DFT results

1. Pb2HgS3 [P3m1]: PBE hole mass (harmonic mean over directions) 0.824 m_e
2. tetragonal ordered ZnS$_{0.5}$Se$_{0.5}$ [#115], -1.5% biaxial strain in the (110) plane: PBE hole mass (harmonic mean over directions) 0.309 m_e, energy relative to the unstrained cell 2.693 meV/atom, mean in-plane stress, positive in tension -1.274 GPa
3. cubic perovskite BTO, -1% uniaxial strain along [111]: r²SCAN hole mass (harmonic mean over directions) 1.135 m_e, energy relative to the unstrained cell 1.421 meV/atom, uniaxial stress, positive in tension -3.294 GPa
4. RbLiH2 [P4/mmm]: WC hole mass (harmonic mean over directions) 0.672 m_e
5. Y$_2$CdS$_4$ thiospinel, +0.5% biaxial strain in the (001) plane: LDA hole mass (harmonic mean over directions) 0.559 m_e, energy relative to the unstrained cell 0.208 meV/atom, mean in-plane stress, positive in tension 0.296 GPa
6. beta-Si3N4 [P63/m], +1% biaxial strain in the (11-20) plane: PBEsol hole mass (harmonic mean over directions) 0.987 m_e, energy relative to the unstrained cell 2.946 meV/atom, mean in-plane stress, positive in tension 4.596 GPa
7. tetragonal ordered Mg$_{0.5}$Cd$_{0.25}$Zn$_{0.25}$O [#99]: r²SCAN hole mass (harmonic mean over directions) 0.721 m_e
8. rhombohedral ordered Ga$_{0.8}$Al$_{0.2}$As [#160], on the lattice of Ga4AlP5: r2SCAN+rVV10 hole mass (harmonic mean over directions) 0.181 m_e